DFT results

Compound & Space group & System & Method & Remark & Result \\
\hline
WAlO4 & C2/m, monoclinic & substitutional antimony impurity at the tungsten site (Sb_{W}), substitution level 1/6 & DFT-r2SCAN & doubtful & net magnetic moment of the simulation cell (spin only) 0.224 Bohr magnetons; largest local magnetic moment (spin contribution) 0.212 Bohr magnetons \\
TaPd & P4/nmm, tetragonal & substitutional molybdenum impurity at the palladium site (Mo_{Pd}), substitution level 1/16 & DFT-r2SCAN & - & density of states N(E) averaged over approximately E_F ± 0.4 eV 0.548 states/eV per atom \\
Pd3CuO6 & R3 & neutral H interstitial, 40-atom cell & DFT-PBEsol & - & density of states N(E) averaged over approximately E_F ± 0.4 eV 0.543 states/eV per atom \\
BaY2O4 & Fd-3m & Cs substituting for Ba, 1 in 8 & r2SCAN+SOC & - & energy of substitution 5.4 eV \\
CaAgGe2 (010) surface & P2_1/m, monoclinic & slab thickness = 6.4 Å & vdW-DF2 & - & work function 4.0 eV \\
ordered Hg0.6Zn0.4Te (100) surface & I-4m2, tetragonal & slab thickness = 8.9 Å & DFT-r2SCAN & - & calculated E_g 1.1 eV \\
Zr2Co3Si4 & P21/c & Nb substituting for Zr, 1 in 8 & DFT-PBEsol & - & a-axis lattice constant 7.256 angstrom; lattice parameter b 6.728 angstrom; cell length c 5.145 angstrom; average bond length at the dopant site (18 nearest neighbors) 2.941 angstrom; ΔV_atom/V_atom -0.775 % \\
Mn7VB8 & Cc & far pair & DFT-PBEsol & - & density of states N(E) averaged over approximately E_F ± 0.4 eV 0.744 states/eV per atom; spin polarization near E_F 26.30 %; net magnetic moment of the simulation cell (spin only) 17.93 Bohr magnetons; largest local magnetic moment (spin contribution) 1.440 Bohr magnetons; pair association energy (negative favors association) 0.052 eV \\
Mg2Ga2Al3 & C2/m, monoclinic & substitutional indium impurity at the gallium site (In_{Ga}), substitution level 1/8 & PET-OMat-S (machine-learned potential) & - & energy of substitution 0.5 eV \\
PtCu3Zn (100) surface & C2/m, monoclinic & slab thickness = 8.2 Å & DFT-HSE06 & - & density of states N(E) averaged over approximately E_F ± 0.2 eV 0.228 states/eV per atom \\
CoSeS (001) surface & P2_13, cubic & slab thickness = 8.3 Å & v2-sregTM & - & work function 4.8 eV \\
BaCoTe2O8 (100) surface & C2/m, monoclinic & slab thickness = 8.5 Å & DFT-PBEsol & - & largest local magnetic moment (spin contribution) 1.788 Bohr magnetons \\
ordered SrS0.25Te0.625Se0.125 & Immm, orthorhombic & - & DFT-r2SCAN & - & CBM effective mass 0.37 m_0 \\
RbSnInCl6 & P312 & (11-20) surface, 14.1 Å film & DFT-PBEsol & - & specific surface energy 0.1 J m-2 \\
TlO3Cl & R3m & (11-20) surface, 6.0 Å film & GAM & doubtful: it includes the strain energy of another functional's geometry & specific surface energy 0.1 J m-2 \\
VIr6Rh & P4/mmm, tetragonal & substitutional tungsten impurity at the vanadium site (W_{V}), substitution level 1/4 & DFT-r2SCAN & - & energy of substitution 0.7 eV \\
Ga2AlP3 & C2, monoclinic & - & HSE06@PBE & - & calculated minimum direct band gap 2.310 eV \\
Hf4InSn & P4/mcc, tetragonal & substitutional tantalum impurity at the hafnium site (Ta_{Hf}), substitution level 1/16 & optB88-vdW & doubtful: it includes the strain energy of another functional's geometry & energy of substitution 0.7 eV \\
Ti4SnPN2 & P-6m2 & - & DFT-HSE06 & - & density of states N(E) averaged over approximately E_F ± 0.2 eV 0.424 states/eV per atom \\
Ag4Cu5 & P3m1 & - & DFT-r2SCAN & - & density of states N(E) averaged over approximately E_F ± 0.4 eV 0.275 states/eV per atom \\
LaSc2Al3 & - & (110) film, about 12 Å thick (on the ordered crystal's own axes), with Ga for the outermost Al & DFT-HSE06 & - & work function 3.4 eV \\
Cs2Lu2Bi2S & I4/mmm, tetragonal & neutral vacant bismuth site (Va_{Bi}), supercell of 35 atoms & DFT-PBEsol & - & density of states N(E) averaged over approximately E_F ± 0.4 eV 0.195 states/eV per atom \\
ordered InAs0.5Sb0.5 & P4/nmm, tetragonal & substitutional nitrogen impurity at the arsenic site (N_{As}), substitution level 1/8 & DFT (LDA) & doubtful: it includes the strain energy of another functional's geometry & energy of substitution 1.6 eV \\
WAlN2 (11-20) surface & P3m1, trigonal & slab thickness = 6.0 Å & DFT-r2SCAN & - & calculated E_g 0.2 eV \\
Pd6SnSb2 & P-62m, hexagonal & - & DFT-r2SCAN & - & a-axis lattice constant 7.471 angstrom; cell length c 3.198 angstrom \\
Cs2Pd3S4 (110) surface & Fmmm, orthorhombic & slab thickness = 5.4 Å & DFT-r2SCAN & - & specific surface energy 0.7 J m-2 \\
Sn2InSbSe5 & Cmc2_1, orthorhombic & - & r2SCAN+rVV10 & - & calculated E_g 0.9 eV \\
Ba4Zn3F14 & P-62m, hexagonal & - & DFT-PBEsol & - & CBM effective mass 0.57 m_0 \\
2H-tungsten disulphide & P6_3/mmc, hexagonal & neutral vacant tungsten site (Va_{W}), supercell of 24 atoms & rev-vdW-DF2 & - & calculated highest occupied to lowest unoccupied eigenvalue gap 0.000 eV \\
SrCoSi & P4/nmm & neutral Si-on-Co antisite, 24-atom cell & DFT-r2SCAN & - & density of states N(E) averaged over approximately E_F ± 0.4 eV 0.592 states/eV per atom \\
Hf3Sn2S5Se5 & P3m1 & Ga substituting for Sn (site 2 of 2), 1 in 6 & rVV10 & - & calculated highest occupied to lowest unoccupied eigenvalue gap 0.000 eV \\
ordered CuIn0.5Ga0.5Se2 & I-4, tetragonal & - & DFT-r2SCAN & - & Hill-averaged shear modulus G_H 12.15 GPa; VRH Young's modulus 31.70 GPa; mixing enthalpy with respect to I-42m CuInSe2 and I-42m CuGaSe2 -4.823 meV per atom; Poisson's ratio (Voigt–Reuss–Hill average) 0.304 \\